atomic F adsorbed on bare hexagonal La2O3(0001), coverage of 0.83 × 10¹⁴ cm⁻² | ωB97M-V//r²SCAN+rVV10 (remark: not checked against measurements) | adsorption energy, negative when adsorption is favourable: -2.56 eV | energy of adsorption from half an isolated F<sub>2</sub> molecule: -1.74 eV
Si in Fd-3m, brittle cleavage along a (111) sheet of In solutes occupying Si lattice sites, 1.95 In atoms/nm² (1 per 4 primitive surface cells), charge-neutral supercell, cleaved between atomic layers 2.36 Å apart | PBEsol on rescaled r²SCAN geometries (remark: not checked against measurements) | change in unrelaxed cleavage energy per In atom with respect to the pristine crystal: -0.76 eV | maximum traction under rigid separation (estimated at the r2SCAN peak-traction opening): 20.0 GPa | relative change in peak traction compared with the pure crystal, estimated at the r2SCAN peak opening: -6.5 %
three-step thermal ALD of CoAl on the Al/Co-terminated (110) surface of CoAl with Co(acac)2, Al(CH<sub>3</sub>)<sub>2</sub>Cl and H<sub>2</sub> pulsed in that order, doses: 10 Pa for 2 s then 100 Pa for 10 s then 100 Pa for 10 s, with 5 s purges, acac: acetylacetonate | a mean-field microkinetic model on rev-vdW-DF2 (worse than guessing on published processes) (remark: this model missed its lab check; the model has no sink for the precursor's carbon, so any that stays limits growth; no growth of CoAl, with solid Al2O3 favoured; that may be false, as this functional puts deposition too far uphill; not yet steady) | net Al growth per cycle at 100 °C: 0.00 atoms/nm² | net Co growth per cycle at 100 °C: 0.00 atoms/nm²
Q³ α-cristobalite SiO<sub>2</sub>(101) surface (4.9 SiOH nm⁻²), band of the Zr-O stretch of O bonded to Hf and Zr (mixed with the skeletal bend at Hf bonded to five O; skeletal bend at Zr bonded to three Cl and two O; one mode per cell) at the reacting site after the step Hf-O-H* + ZrCl4 → Hf-O-ZrCl3* + HCl (earlier: HfCl4 binds at O-H and loses Cl as HCl, then H2O replaces the grafted group's Cl with OH, releasing HCl (three times)), simulation cell of 1.6 nm² | DFT-PBEsol (remark: not checked against measurements; the product may have lower forms; less sure, as it couples to atoms that were held; rough, from few k-points) | in-plane IR intensity per cell (x + y): 27 km/mol
gas-phase oxidative addition Ir(EtCp) + HI → IrH(EtCp)I | r²SCAN-D4//ωB97X-D3(BJ) (remark: the same calculation in ωB97M-V missed its lab check on transition metals' reaction enthalpies; strong spin-orbit coupling is left out) | 298 K reaction enthalpy: -388.3 kJ mol⁻¹
amorphous InGaO_x (In/Ga = 3/1), O atom (bonded to 2 In and 1 Ga; 3.51 Å from the defect) at an O vacancy (charge +2; the missing O was bonded to 1 In and 2 Ga; nearest metals Ga at 2.0 Å, Ga at 2.1 Å, In at 2.2 Å, Ga at 3.2 Å and In at 3.2 Å) | DFT-r2SCAN (remark: such values missed their lab check; a learned potential made the glass) | C_Q (e²qQ/h) of ¹⁷O: 4.27 MHz | quadrupolar asymmetry: 0.82
gas-phase reaction CoCp2 + H2O → CoCp(OH) + CpH | ωB97M-V//PBE0-D3(BJ) (remark: not checked against measurements; unsure, as CCSD(T) disagrees; a ground state's spin is unsure; the products need a change of spin; the barrier from the reactants' complex may be much higher) | ΔH^‡ at 298 K for one step, referenced to isolated reactants: 117.4 kJ mol⁻¹ | Δ‡G (one step, 298 K, 1 bar, from separated reactants): 159 kJ mol⁻¹ | Δ‡G (one step, 500 K, 1 bar, from separated reactants): 188 kJ mol⁻¹ | Δ‡G (one step, 700 K, 1 bar, from separated reactants): 216 kJ mol⁻¹
the (22-43) twin boundary in WC-type TaN | DFT-PBEsol (remark: not checked against measurements; the cut leaves faces that lie above the crystal's plain ones) | work of separation, W<sub>sep</sub>: 4.24 J/m2